Q: What does DSH+SOC give for NaAuBaSe₂ (P2/c, no. 13)?
A: The calculated band gap is 3.4 eV.